Calculated properties

AgHfGe2 (#129), Si replacing Ge (SiGe) (next to 4 Ge and 4 Hf), substitution level 1/16; MACE-MPA-0 (machine-learned potential); substitutional energy: 0.04 eV
Ni3Pd3Co2 (#8), Cu replacing Pd (CuPd) (next to 4 Co, 5 Ni and 3 Pd), substitution level 1/9; HSE (remark: doubtful: it includes the strain energy of another functional's geometry); substitutional energy: 0.69 eV
Sn3SeTe2 (#164), P replacing Se (PSe), substitution level 1/4; LDA (remark: doubtful: it includes the strain energy of another functional's geometry); substitutional energy: 0.89 eV
chalcopyrite GaCuS2 (#122), Ge replacing S (GeS), substitution level 1/16; SevenNet-l3i5 (machine-learned potential); substitutional energy: 1.91 eV
SnGaCo (#216), Cu replacing Ga (CuGa), substitution level 1/8; LDA; substitutional energy: 0.82 eV
SnPd4Mn2Sb (#166), Bi replacing Sb (BiSb), substitution level 1/4; r2SCAN+rVV10; substitutional energy: 0.64 eV
AlPd2 (#62), Au replacing Pd (AuPd) (site 2 of 2), substitution level 1/16; GGA-PBEsol; substitutional energy: 0.52 eV
TiPbO3 (#15), Ge replacing Pb (GePb) (site 2 of 2), substitution level 1/8; LDA (remark: doubtful: it includes the strain energy of another functional's geometry); substitutional energy: 0.06 eV
A15 InNb3, W replacing Nb (WNb), substitution level 1/24; BEEF-vdW (remark: doubtful: it includes the strain energy of another functional's geometry); substitutional energy: 0.59 eV
Zr2HfSe2Te4 (#1), I replacing Te (ITe) (site 1 of 4), substitution level 1/16; HSE06+D3(BJ) (remark: doubtful: it includes the strain energy of another functional's geometry); substitutional energy: -0.42 eV
TaP (#109), S replacing P (SP), substitution level 1/18; PET-OMAD-S+D3(BJ) (machine-learned potential); substitutional energy: -0.29 eV
AlMoTiN (#186), Sb replacing Mo (SbMo), substitution level 1/8; r2SCAN+D3(BJ)-ATM+SOC; substitutional energy: 3.87 eV